{"compound": "nickel carbodiimide", "space_group": "No. 194", "method": "DFT (r2SCAN)", "maximum atomic magnetic moment μ_max [μB]": 1.48, "μ_0M_s [T]": 0.00, "energy gain of the FM state over the most stable alternative spin configuration [meV per magnetic atom]": -154}